Simulation summary

According to PBEsol on r²SCAN+rVV10 geometries, rock-salt CaO with 8 Be for Ca in 16 formula units (one quasi-random cell, stress-free, space group P1, pseudocubic axes a ≤ b ≤ c) (remark: not checked against measurements; the rock-salt cell is probably only metastable; the rock-salt cell is partly reconstructed) has an average beryllium Born charge along a of 1.60 e, an average Born dynamical charge of Be along b of 1.58 e, an average dynamical effective charge of beryllium in the c direction of 1.84 e, an average calcium Born charge along a of 2.29 e, an average Born dynamical charge of Ca along b of 2.31 e and an average dynamical effective charge of calcium in the c direction of 2.35 e.